Task: estimate the r²SCAN result for Li4Ta3TeO12 (P1).
Answer: magnetic moment 0.00 μB/atom

Task: estimate the r2SCAN+rVV10 result for SrAg2GeSe4 (I222).
Answer: magnetic moment 0.00 μB/atom

Task: estimate the r²SCAN result for SrNi2Si2N (I4/mmm).
Answer: magnetic moment 0.00 μB/atom

Task: estimate the HSE result for Sn3WO6 (C2/c).
Answer: magnetic moment 0.00 μB/atom

Q: What does r²SCAN give for Sc4Sn2C (I4/mmm)?
A: The magnetic moment is 0.00 μB/atom.

Q: What does HSE06+D3 give for chalcopyrite MgSnP2?
A: The magnetic moment is 0.00 μB/atom.

Task: estimate the HSE result for HfV2O7 (Pa-3).
Answer: magnetic moment 0.00 μB/atom

Task: estimate the r2SCAN+rVV10 result for Sm6BiO12 (R-3) (remark: 4f moments left out).
Answer: magnetic moment 0.05 μB/atom

Q: What does r²SCAN give for Cs4IrO5 (I4)?
A: The magnetic moment is 0.00 μB/atom.

Task: estimate the r²SCAN result for ZnIn (Cmcm).
Answer: magnetic moment 0.00 μB/atom

Task: estimate the r²SCAN result for Sc6SiSe5 (C2/m).
Answer: magnetic moment 0.00 μB/atom

Task: estimate the r²SCAN result for LiErSn (P6_3mc) (remark: 4f moments left out).
Answer: magnetic moment 0.00 μB/atom

Q: What does r²SCAN give for PbNb6Te8 (P-3)?
A: The magnetic moment is 0.00 μB/atom.

Task: estimate the r2SCAN+rVV10 result for SiS2 (P4_2/nmc).
Answer: magnetic moment 0.00 μB/atom

Task: estimate the r²SCAN result for Sr2In2O5 (Pbcm).
Answer: magnetic moment 0.00 μB/atom

Task: estimate the r2SCAN+rVV10 result for ScInS3 (R-3).
Answer: magnetic moment 0.00 μB/atom